Simulation summary

We ran PBE+D3(BJ) on the Sn<sub>Si</sub> (q = 0) defect in ordered Sn<sub>0.5</sub>Si<sub>0.5</sub>O<sub>2</sub> (P-42<sub>1</sub>m, no. 113) (24 atoms per supercell, pure elements as reference) (remark: doubtful: it includes the strain energy of another functional's geometry) and found that its E<sub>f</sub> is 3.8 eV. When the L12 LaPd<sub>3</sub>(111) surface (film thickness 9.6 Å) is calculated with PBE, the work function φ is 3.5 eV. When vacancy-ordered double perovskite Rb<sub>2</sub>WCl<sub>6</sub> (Fm-3m, no. 225) is calculated with PBEsol (remark: doubtful: the average over energy may be far from the value at the Fermi level itself, and can even change the other way), the density of electronic states g(E) within roughly 0.4 eV on either side of the Fermi level is 0.753 states/eV per atom. We ran PBEsol on TiPN<sub>3</sub> (Amm2, no. 38) and found that its a is 2.814 Å, its lattice constant b is 5.317 Å and its unit cell dimension c is 8.502 Å. We ran r2SCAN+rVV10 on the As<sub>Se</sub> defect in TaWS<sub>3</sub>Se (P3m1, no. 156) (1 of 4 replaced) and found that its density of electronic states g(E) within roughly 0.4 eV on either side of the Fermi level is 0.502 states/eV per atom. When the Va<sub>Se</sub> (q = 0) defect (site 4 of 4) in Sn<sub>3</sub>S<sub>2</sub>Se<sub>4</sub> (P3m1, no. 156) (36 atoms per supercell, pure elements as reference) is calculated with BLYP+D3(BJ) (remark: doubtful: it includes the strain energy of another functional's geometry), the E<sub>f</sub> is 1.4 eV. When the Ti<sub>i</sub> (q = 0) defect in TiNbAlC (P-3m1, no. 164) (supercell of 32 atoms) is calculated with optB86b-vdW, the density of electronic states g(E) within roughly 0.4 eV on either side of the Fermi level is 0.463 states/eV per atom. When the AgGaNBr(11-20) surface (R3m, no. 160) (film thickness 5.0 Å) is calculated with PBEsol, the ionisation energy is 5.5 eV. We ran PBE on a (0001) thin film of AlN (≈15 Å thick, Al → In substitution at the outermost Al sites) and found that its electron affinity is 2.3 eV. When a (100) thin film of NiSi (thickness ≈ 10 Å) is calculated with RPBE, the work function φ is 4.7 eV. When the Bi<sub>Ge</sub> defect in GeSi<sub>2</sub>N<sub>4</sub> (Cc, no. 9) (1 of 4 replaced) is calculated with PBE, the total spin magnetic moment of the cell is 0.997 μB and the maximum site-projected spin moment is 0.173 μB. When N substituting for O in Mg2ZrO4 (I-42d) (3.12% N) is calculated with r²SCAN, the a is 7.279 Å, the unit cell dimension c is 7.201 Å, the average distance from the impurity site to the 3 nearest atoms is 2.065 Å and the lattice volume change on a per-atom basis is 0.587 %. We ran LDA on the ZnIn<sub>2</sub>(101) surface (I4/mcm, no. 140) (film thickness 10.8 Å) (remark: doubtful: it includes the strain energy of another functional's geometry) and found that its specific surface energy is 0.7 J m⁻². In experiments on the (110) surface of GaAs (F-43m), the surface energy is 0.76 J/m² ((110) face, fracture surface energy). We ran PBE on the GaAs(110) surface (film thickness 4.1 Å) and found that its specific surface energy is 0.4 J m⁻². When the Hg<sub>B</sub> defect in GaBNP (Pmn2<sub>1</sub>, no. 31) (1 of 8 replaced) is calculated with LDA, the computed largest E<sub>g</sub> near the Fermi energy is 0.522 eV and the computed energy gap between occupied and unoccupied states is 0.000 eV. We ran PBEsol on the ordered BeCd<sub>0.5</sub>Zn<sub>0.5</sub>Te<sub>1.5</sub>Se<sub>0.5</sub>(010) surface (Cm, no. 8) (film thickness 6.2 Å) and found that its specific surface energy is 0.4 J m⁻².